According to HSE06 on r2SCAN+rVV10 geometries, rutile-structured TiO₂ with Ti-site Sn substitution (1 in 8 f.u.) (under stress-free conditions) (remark: not checked against measurements) has an energy relative to 0.875 rutile TiO2 + 0.125 rutile SnO2 of 38.3 meV per formula unit.